{"compound": "2H-WSe2", "space_group": "P63/mmc", "system": "N on Se's site next to P on Se's site, 2H polytype, at the measured lattice, charge 0", "method": "r2SCAN meta-GGA", "Bader charge of one Se atom 5.2 Å from the defect center [e]": -0.56}
{"compound": "ZnTe", "space_group": "No. 216", "system": "Se substituting for Te at the (111) coherent twin boundary, ortho-twin, in the 0 charge state", "method": "r2SCAN meta-GGA", "Bader charge on Se at the site closest to the fault plane [e]": -0.84, "d_min(Se–X) at the site nearest the fault plane, X = any neighboring atom [angstrom]": 2.507, "selenium Bader net charge away from the fault (bulk-like site) [e]": -0.83, "nearest-neighbor distance of Se far from the fault [angstrom]": 2.506, "relaxation volume far from the fault [Å³]": -12.5}
{"compound": "ZnGaInO4", "space_group": "No. 10", "system": "substitutional selenium impurity at the oxygen site, Ga and Zn ordered in rows, charge +2, on the O site with 2 Ga at 1.90 Å and 2 Zn at 1.99 to 2.34 Å, atom: Se with 1 O at 1.84 Å, 1 Zn at 2.32 Å and 2 Ga at 2.41 to 2.42 Å, part of the defect", "method": "r2SCAN meta-GGA", "ground-state Bader charge of Se [e]": 0.01}
{"compound": "Rh", "space_group": "No. 225", "system": "selenium replacing rhodium at the intrinsic stacking fault on the (111) plane", "method": "r2SCAN meta-GGA", "Bader charge on Se at the site closest to the fault plane [e]": -0.11, "d_min(Se–X) at the site nearest the fault plane, X = any neighboring atom [angstrom]": 2.674, "selenium Bader net charge away from the fault (bulk-like site) [e]": -0.11, "nearest-neighbor distance of Se far from the fault [angstrom]": 2.706, "relaxation volume far from the fault [Å³]": 2.6}
{"compound": "bixbyite In2O3", "space_group": "No. 206", "system": "substitutional selenium impurity at the oxygen site, charge +2, atom: Se with 1 O at 1.84 Å and 3 In at 2.45 to 2.69 Å, part of the defect", "method": "r2SCAN meta-GGA", "ground-state Bader charge of Se [e]": -0.06}
{"compound": "Cu", "space_group": "No. 225", "system": "Cu-site Se at the energy barrier top for 1/6[11-2] shear on (111)", "method": "r2SCAN meta-GGA", "Bader charge on Se at the site closest to the fault plane [e]": -0.54, "d_min(Se–X) at the site nearest the fault plane, X = any neighboring atom [angstrom]": 2.534, "selenium Bader net charge away from the fault (bulk-like site) [e]": -0.54, "nearest-neighbor distance of Se far from the fault [angstrom]": 2.584, "relaxation volume far from the fault [Å³]": 7.7}
{"compound": "W", "space_group": "Im-3m", "system": "Se on W's site at the coherent twin boundary on (112)", "method": "r2SCAN meta-GGA", "Bader charge on Se at the site closest to the fault plane [e]": -0.78, "d_min(Se–X) at the site nearest the fault plane, X = any neighboring atom [angstrom]": 2.723, "selenium Bader net charge away from the fault (bulk-like site) [e]": -0.75, "nearest-neighbor distance of Se far from the fault [angstrom]": 2.76, "relaxation volume far from the fault [Å³]": -0.1}
{"compound": "Re", "space_group": "No. 194", "system": "Se substituting for Re at the I2 intrinsic stacking fault on (0001)", "method": "r2SCAN meta-GGA", "Bader charge on Se at the site closest to the fault plane [e]": -0.52, "d_min(Se–X) at the site nearest the fault plane, X = any neighboring atom [angstrom]": 2.748, "selenium Bader net charge away from the fault (bulk-like site) [e]": -0.55, "nearest-neighbor distance of Se far from the fault [angstrom]": 2.784, "relaxation volume far from the fault [Å³]": 1.7}
{"compound": "SiC", "space_group": "No. 186", "system": "substitutional Se on the Si site at the (4,1) stacking fault on the (0001) plane, 4H polytype, Zhdanov notation read towards the Si face, charge state 0", "method": "r2SCAN (VASP)", "Bader charge on Se at the site closest to the fault plane [e]": 0.4, "minimum Se–C separation for the site nearest the fault plane [angstrom]": 1.942, "off-center displacement of Se at the site closest to the fault plane [angstrom]": 0.52, "selenium Bader net charge away from the fault (bulk-like site) [e]": 0.7, "minimum Se–C distance far from the fault plane [angstrom]": 1.989, "off-center displacement of Se far from the fault [angstrom]": 0.05}
{"compound": "Si", "space_group": "No. 227", "system": "Se substituting for Si at the (111) coherent twin boundary, defect charge of 0", "method": "r2SCAN (VASP)", "Bader charge on Se at the site closest to the fault plane [e]": -0.8, "minimum Se–Si separation for the site nearest the fault plane [angstrom]": 2.537, "off-center displacement of Se at the site closest to the fault plane [angstrom]": 0.00, "selenium Bader net charge away from the fault (bulk-like site) [e]": -0.8, "minimum Se–Si distance far from the fault plane [angstrom]": 2.538, "off-center displacement of Se far from the fault [angstrom]": 0.00}
{"compound": "diamond-cubic Ge", "system": "substitutional selenium, at the measured lattice, charge +2, atom: Se with 4 Ge at 2.59 to 2.60 Å, part of the defect", "method": "r2SCAN meta-GGA", "ground-state Bader charge of Se [e]": -0.58}
{"compound": "AlP", "space_group": "No. 216", "system": "selenium replacing phosphorus at the intrinsic stacking fault on the (111) plane, defect charge of +1", "method": "r2SCAN (VASP)", "Bader charge on Se at the site closest to the fault plane [e]": -1.6, "minimum Se–Al separation for the site nearest the fault plane [angstrom]": 2.520, "off-center displacement of Se at the site closest to the fault plane [angstrom]": 0.00, "selenium Bader net charge away from the fault (bulk-like site) [e]": -1.5, "minimum Se–Al distance far from the fault plane [angstrom]": 2.518, "off-center displacement of Se far from the fault [angstrom]": 0.00}